* Au: WC density of states within about 0.2 eV of the Fermi level 0.285 states/eV per atom, mean Fermi velocity 13.35 10⁵ m/s
* B1 HfN: RPBE density of states within about 0.2 eV of the Fermi level 0.304 states/eV per atom, mean Fermi velocity 10.95 10⁵ m/s
* CoAg, (11-20) film, ~8 Å thick: DFT (PBE) density of states within about 0.2 eV of the Fermi level 1.029 states/eV per atom, spin polarisation near the Fermi level -66.06 %, largest spin moment on one atom 1.784 μB
* orthorhombic NbMoSe₄ (Pmma), sheet, 3-layer: PBE+D3(BJ) density of states within about 0.2 eV of the Fermi level 0.627 states/eV per atom
* orthorhombic PbCrO₄ (010) surface (Cmmm), 13.4 Å thick: DFT (PBEsol) density of states within about 0.2 eV of the Fermi level 0.419 states/eV per atom, spin polarisation near the Fermi level 86.50 %, largest spin moment on one atom 1.674 μB
* tetragonal TiNbRu₂ (110) surface (P4/mmm), 8.7 Å thick: DFT (LDA) (remark: doubtful) density of states within about 0.2 eV of the Fermi level 0.791 states/eV per atom
* rock-salt InN (001) surface (Fm3̄m), 9.4 Å thick: DFT (PBE) density of states within about 0.2 eV of the Fermi level 0.083 states/eV per atom
* LaSbTe (P4/nmm), (100) surface, 6.6 Å film: DFT (LDA) (remark: doubtful) density of states within about 0.2 eV of the Fermi level 0.846 states/eV per atom
* cubic AuLiGa (110) surface (F4̄3m), 10.6 Å thick: PBE+D3(BJ) density of states within about 0.2 eV of the Fermi level 0.442 states/eV per atom
* cubic Ti₃Sn (Pm3̄m): DFT (LDA) density of states within about 0.2 eV of the Fermi level 1.463 states/eV per atom, mean Fermi velocity 1.856 10⁵ m/s
* CeAl3 (Pm-3m), (111) surface, 5.0 Å film: DFT (PBEsol) (remark: doubtful) density of states within about 0.2 eV of the Fermi level 2.784 states/eV per atom
* orthorhombic Pb₂Si (010) surface (Imm2), 13.9 Å thick: DFT (PBE) (remark: doubtful: the cells may differ in a second way, such as a distortion that only some of them made, so their differences needn't come from the stated change) density of states within about 0.2 eV of the Fermi level 0.324 states/eV per atom
* monoclinic MoReS₄ (Pm), sheet, 1-layer-thick film: r²SCAN+D3(BJ) density of states within about 0.2 eV of the Fermi level 0.536 states/eV per atom
* tetragonal WSi₂ (001) surface (I4/mmm), 7.8 Å thick: r²SCAN+SOC density of states within about 0.2 eV of the Fermi level 0.474 states/eV per atom
* rhombohedral Be₂Co₄GaGe (112̄0) surface (R3̄m), 9.6 Å thick: DFT (PBE) density of states within about 0.2 eV of the Fermi level 0.642 states/eV per atom
* rhombohedral PtNiS₂ (R3m): SCAN density of states within about 0.2 eV of the Fermi level 0.536 states/eV per atom, mean Fermi velocity 5.185 10⁵ m/s
* hexagonal YSc (112̄0) surface (P6̄m2), 5.2 Å thick: DFT (PBEsol) density of states within about 0.2 eV of the Fermi level 2.184 states/eV per atom
* VO2, (100) film, about 11 Å thick: DFT (PBE) density of states within about 0.2 eV of the Fermi level 0.653 states/eV per atom
* orthorhombic ordered RuP₀.₅As₀.₅ (010) surface (Pmc2₁), 19.4 Å thick: DFT (PBEsol) density of states within about 0.2 eV of the Fermi level 0.543 states/eV per atom
* CsCl-type CoTi: DFT (PBE) (remark: doubtful) density of states within about 0.2 eV of the Fermi level 0.893 states/eV per atom, mean Fermi velocity 3.474 10⁵ m/s
* orthorhombic SrHfTe₆ (Amm2), sheet, 1-layer-thick film: r²SCAN+D3(BJ)-ATM density of states within about 0.2 eV of the Fermi level 0.339 states/eV per atom
* beta-Sn (100) surface, 14.5 Å thick: PBE+SOC density of states within about 0.2 eV of the Fermi level 0.512 states/eV per atom
* HfWO4 (Cmmm), (010) surface, 13.9 Å film: DFT (LDA) density of states within about 0.2 eV of the Fermi level 0.722 states/eV per atom
* CoPt, (110) film, approx. thickness 11 Å, Si instead of the outermost Pt: DFT (PBE) density of states within about 0.2 eV of the Fermi level 1.352 states/eV per atom, largest spin moment on one atom 1.840 μB
* TiNbGe2 (Cmmm), (010) surface, 7.0 Å film: DFT (PBE) density of states within about 0.2 eV of the Fermi level 0.773 states/eV per atom
* CuSe, (110) film, approx. thickness 8 Å, O instead of the outermost Se: DFT (PBEsol) density of states within about 0.2 eV of the Fermi level 0.949 states/eV per atom
* hexagonal HfWN₂ (112̄0) surface (P6̄m2), 5.9 Å thick: DFT (PBEsol) density of states within about 0.2 eV of the Fermi level 0.480 states/eV per atom
* orthorhombic GaAl₂ (001) surface (Immm), 17.4 Å thick: DFT (r2SCAN) density of states within about 0.2 eV of the Fermi level 0.438 states/eV per atom
* hexagonal MnSb (101̄0) surface (P6₃/mmc), 10.3 Å thick: vdW-DF2 density of states within about 0.2 eV of the Fermi level 0.586 states/eV per atom, spin polarisation near the Fermi level 5.06 %, largest spin moment on one atom 3.446 μB
* Ta3Ge2Si4 (C222), (001) surface, 6.6 Å film: DFT (PBEsol) density of states within about 0.2 eV of the Fermi level 0.794 states/eV per atom
* orthorhombic CaAg (001) surface (Cmcm), 4.7 Å thick: WC (remark: doubtful) density of states within about 0.2 eV of the Fermi level 0.378 states/eV per atom
* BaTaS3 (P63/mmc): DFT (PBE) density of states within about 0.2 eV of the Fermi level 0.287 states/eV per atom